triclinic Pt1 Sn3 Sr3 (space group P-1) / DFT (r2SCAN) / lattice constant a: 4.825 Å / lattice constant b: 6.389 Å / lattice constant c: 15.09 Å
orthorhombic Cu2 O3 Si1 (space group Cmc21), (110) surface, film thickness 14.0 Å / LAK / ionization potential: 5.87 eV
hexagonal Ag1 Au1 Cs2 Te2 (space group P-6m2) / DFT (PBEsol) / shear modulus (Hill average): 14.56 GPa / Young's modulus (Hill average): 37.47 GPa / elastic constant C11: 68.85 GPa / elastic constant C12: 38.14 GPa / elastic constant C13: 11.36 GPa / elastic constant C33: 33.74 GPa
tetragonal Br4 Co1 Cu2 (space group I-42m), (101) surface, film thickness 9.9 Å / HISS / net magnetic moment: 0.43 μB per atom
monoclinic Ga2 La5 (space group C2/c) / PET-OMAD-S (machine-learned potential) (remark: without LO-TO splitting) / highest zone-center phonon frequency: 142 cm⁻¹
orthorhombic Hf3 N1 V1 (space group Cmcm) / SevenNet-0 (machine-learned potential) / bulk modulus: 139 GPa
CaPdAgSi2 (space group I-4m2), (100) surface, 4.2 Å film / HSEsol (remark: doubtful) / density of states within about 0.2 eV of the Fermi level: 0.278 states/eV per atom
LaRhGa (space group P4/nmm), (100) surface, 8.6 Å film / hybrid DFT (HSE06) (remark: doubtful: it includes the strain energy of another functional's geometry) / surface energy: 1.03 J/m²
3R-Lu2CCl2 / r2SCAN+D3(BJ) / volume: 20.1 Å³ per atom
NbRu5Al4 (space group P4/mmm), (110) surface, 4.3 Å film / hybrid DFT (HSE06) / work function: 4.65 eV
D03 Cu3Al, vanadium atom occupying an Al lattice site, substitution level 1/8 / DFT (PBEsol) (remark: doubtful) / substitution energy: 1.80 eV
tetragonal Al6 Co2 Ni3 Ru1 (space group I4mm), neutral Ni vacancy defect (site 2 of 3), calculated in a cell of 24 atoms / HISS / density of states within about 0.4 eV of the Fermi level: 0.183 states/eV per atom / spin polarisation near the Fermi level: 6.12 % / net spin moment of the cell: 5.218 μB / largest spin moment on one atom: 1.563 μB